First-principles data

According to rev-vdW-DF2 on r2SCAN+rVV10 geometries, a single H2 molecule on freestanding single-layer h-BN with a 13-atom pore of the three rings around one B, its 9 edge atoms each terminated by one H (remark: r2SCAN+rVV10 missed its lab check on the few such cases measured) has an energy of the physisorbed state relative to the separated adsorbate and surface of -0.079 eV.